Calculated properties

r2SCAN on HSE06 geometries predicts that Sn on Hf's site next to Y on Hf's site in monoclinic HfO2 in P21/c (charge +1, spin 1, about C1 symmetry, nucleus: Y with 7 O at 2.20 to 2.38 Å, part of the defect, 2.25 Å from the atom with the most spin) has a Voronoi spin population of the atom of 0.003 electrons.